{"compound": "InCu7O4", "space_group": "C2/m", "system": "neutral antisite In on the Cu sublattice (site 3 of 4), calculated in a cell of 24 atoms", "method": "HSE06+D3(BJ)-ATM", "calculated largest Eg near the Fermi energy [eV]": 0.688, "calculated energy of the lowest unoccupied state relative to the highest occupied state [eV]": 0.688}
{"compound": "Mo3InTe3", "space_group": "P63/m", "system": "(0001) surface, 4.6 Å film", "method": "PBEsol", "surface formation energy [J m-2]": 0.93}